When tungsten at the silicon position in 4H-SiC (P6_3mc) (Si_k site, net magnetic moment 1 μB when the charge is +1 and 2 μB when it is 0) is calculated with DD-r2SCAN, the (0/+) donor level above the valence band is 1.75 eV and the (0/+) donor level below the conduction band is 1.75 eV. As measured, SiC (4H, P63mc) has a defect level below the conduction band of 1.45 eV (for W, deep donor (+/0), approximate optical photoionization threshold, photo-induced absorption threshold). We ran HSE on 1T-SnS2 (monolayer, free-standing), defect: In adatom (remark: a shallow level, mostly set by the cell's size; depends on the cell's size; such values missed their lab check) and found that its (0/+) donor level above the valence band is 2.05 eV, its (0/+) donor level below the conduction band is 0.47 eV and its charge-state transition energy E(+1/0) on the absolute vacuum scale is -5.39 eV. When Sb on Sc's site in ScAl7N8 (Cm) (an ordered alloy) is calculated with G0W0@r2SCAN + r2SCAN relaxation energies (remark: a charge may not be stable; the host's gap may be too narrow; not converged with the cell's size; not checked against measurements), the (+/2+) double donor level above the valence band is 3.71 eV, the (0/+) donor level above the valence band is 3.61 eV and the (2-/-) double acceptor level above the valence band is 5.35 eV. When Zn on As's site in monoclinic As2Se3 (P21/c) (on the 4e site with 3 Se neighbours at a mean 2.42 Å) is calculated with DD-RSH-CAM (remark: a charge may not be stable; this method missed its lab check), the (-/+) transition level above the valence band is 0.66 eV and the (-/+) transition level below the conduction band is 1.53 eV. We ran r²SCAN on an oxygen vacancy complexed with an oxygen vacancy in HfO2 (Pca2_1) (charge-state-specific ground-state geometry) (remark: its two charges lie on unlike sites or axes; not checked against measurements) and found that its (4-/2-) transition level above the valence band is 4.58 eV, its dε(-2/-4)/dP, referenced to the VBM is 19 meV/GPa and its linear pressure coefficient of E_CBM − ε(-2/-4) is -8 meV/GPa. We ran DD-r2SCAN on Ni on Ge's site in rutile GeO2 (P42/mnm) (in its lowest form at each charge) (remark: not checked against measurements) and found that its (2-/-) double acceptor level above the valence band is 2.63 eV, its dε(-1/-2)/dP, referenced to the VBM is 26 meV/GPa and its linear pressure coefficient of E_CBM − ε(-1/-2) is 27 meV/GPa. When a substitutional chromium dopant in Si is calculated with DD-RSH-CAM (remark: may be too deep; less sure for a partly filled d or f shell; this method missed its lab check), the (-/0) acceptor level above the valence band is 0.87 eV and the (-/0) acceptor level below the conduction band is 0.22 eV. When oxygen at the nitrogen position complexed with oxygen at the nitrogen position in AlN (charge-state-specific ground-state geometry) is calculated with r²SCAN (remark: the pair may not be bound; not checked against measurements), the (0/2+) transition level above the valence band is 3.74 eV, the dε(+2/0)/dP, referenced to the VBM is 19 meV/GPa and the linear pressure coefficient of E_CBM − ε(+2/0) is 23 meV/GPa.